At the PBE level, RuRh [R3̄m] shows a density of states within about 0.4 eV of the Fermi level of 1.147 states/eV per atom.

According to MS2, O substituting for N (site 3 of 5) in GaAlB3N5 [R3m] (20% O) has a theoretical gap between filled and empty levels of 0.000 eV.

According to PBEsol, the GeSiCSn(112̄0) surface [P3m1] (thickness t = 3.7 Å) has a surface energy of 0.84 J/m².

At the PBEsol level, the fcc Ni(1 1 1) surface (thickness t = 8.0 Å) shows a mean distance to the nearest neighbour of 2.431 Å, a distance between the film's outermost nuclei of 5.949 Å and a shortest distance between two atoms of 2.431 Å.

At the PBEsol level, TaNbCN [I4̄m2] shows a volume of 10.7 Å³ per atom.

At the r2SCAN+rVV10 level, V(Se)⁰ (site 4 of 4) in Sn₃PtSe₈ [P3̄m1] (cell size N_atoms = 36) shows a mean outward shift of the defect site's first shell of neighbours of 0.058 Å and a largest shift of a host atom of 0.615 Å.

According to r2SCAN+rVV10, a sheet of Mg4I3Br5 has an ionization energy of 6.63 eV.

According to r2SCAN, Cs2PtI6 [Fm-3m] has a shear modulus (Hill average) of 5.79 GPa, a Young's modulus (Hill average) of 14.65 GPa, an elastic constant C11 of 15.55 GPa, an elastic constant C12 of 7.75 GPa, an elastic constant C44 of 7.56 GPa and a Poisson's ratio (Hill average) of 0.264.

According to SCAN, the ordered Sn₀.₅Ge₀.₅N(0 1 0) surface [Ima2] (thickness t = 7.7 Å) has an ionization energy of 4.86 eV.

Measurements on CsH (Fm-3m) find a band gap of 4.4 eV (at zero pressure). According to PBEsol, the CsCl-type CsH(1 1 0) surface (thickness t = 10.9 Å) has a theoretical band gap of 2.12 eV.

At the PET-MAD-S 1.6 (machine-learned potential) level, the PbSnSSe(112̄0) surface [R3m] (thickness t = 4.3 Å) shows a surface energy of 0.16 J/m².

At the HSE06@PBE level, the (001) surface of SrTe2 [Pa-3] (4.0 Å film) shows an electron affinity of 2.82 eV.

According to PBEsol, a neutral In vacancy (6-fold site) in Ba2In2O5 [Ima2] (36-atom cell, from the pure elements) has a formation energy of 7.61 eV.

At the PBEsol level, the D0c Pt₃Al(1 0 1) surface (thickness t = 4.5 Å) shows a work function of 5.34 eV.

When undoped ZrO2 (tetragonal, P42/nmc) is measured, the band gap is 5.8 eV. According to PBE, V(O)⁰ in ZrO₂ [P4₂/nmc] (cell size N_atoms = 24) has a theoretical widest gap near the Fermi level of 2.792 eV and a theoretical gap between filled and empty levels of 0.977 eV.

At the LDA level, P(Te) (next to 3 Ti) in ordered Hf₀.₅Ti₀.₅SeTe [P3m1] (site fraction 1/8) shows a density of states within about 0.4 eV of the Fermi level of 0.333 states/eV per atom.